Calculations on an Al self-interstitial in rhombohedral barium aluminum arsenide Ba3Al3As5 (space group R-3c) with r²SCAN+rVV10 with HSE06 band edges yield a (+3/+2) thermodynamic transition level above the valence band edge of 0.44 eV, a (+3/+2) thermodynamic transition level below the conduction band edge of 1.51 eV, a (+2/+1) thermodynamic transition level above the valence band edge of 0.59 eV, a (+2/+1) thermodynamic transition level below the conduction band edge of 1.36 eV, a (+1/0) thermodynamic transition level above the valence band edge of 1.37 eV and a (+1/0) thermodynamic transition level below the conduction band edge of 0.58 eV.

With DD-RSH-CAM, we obtain for a missing As atom in orthorhombic ZnSiAsP (space group I2_12_12_1) a (+1/0) thermodynamic transition level above the valence band edge of 0.65 eV, a (+1/0) thermodynamic transition level below the conduction band edge of 1.21 eV, a (0/-1) thermodynamic transition level above the valence band edge of 0.83 eV and a (0/-1) thermodynamic transition level below the conduction band edge of 1.02 eV.

Calculations on interstitial H in Sr2ZnBiP (space group P21/m) with DFT-HSE06 (remark: further charges may be stable) yield a (+1/-1) thermodynamic transition level above the valence band edge of 0.10 eV and a (+1/-1) thermodynamic transition level below the conduction band edge of 0.74 eV.

Calculations on antisite Y on the La sublattice in rhombohedral lanthanum yttrium oxide La3YO6 (space group R-3) with DFT-HSE06 yield a (+2/0) thermodynamic transition level above the valence band edge of 0.57 eV, a (+2/0) thermodynamic transition level below the conduction band edge of 4.82 eV, a (0/-1) thermodynamic transition level above the valence band edge of 5.24 eV and a (0/-1) thermodynamic transition level below the conduction band edge of 0.15 eV.